Simulation summary

## TiTaIr2 in P4/mmm
r2SCAN+D3(BJ) results
electronic density of states near the Fermi level (within about 0.4 eV): 0.513 states/eV per atom